Simulation summary

[LAK on r²SCAN geometries] a-InGaZnO₄, interstitial H (charge 0; as H on metal; nearest metals Zn at 2.0 Å, Ga at 2.3 Å, Ga at 2.5 Å, Zn at 2.6 Å and Zn at 2.7 Å) (remark: not checked against measurements; a learned potential made the glass; the structure isn't a minimum in HSE06; this form is never the stable one in HSE06): overall ESR hyperfine broadening from In, Ga and H nuclei (standard deviation σ) = 20.7 mT, rms width of the whole ESR spectrum from In, Ga and H hyperfine coupling with the dominant nucleus omitted = 4.4 mT, fractional spin participation ratio in a supercell of approximately 170 atoms = 0.027